Computed values

## Zr2TaNb2Fe (space group C2/m)
TPSS results
remark: doubtful: it includes the strain energy of another functional's geometry
energy of mixing from Zr2Nb3Fe and Zr2Ta3Fe in the R-3m structure: 1.094 meV/atom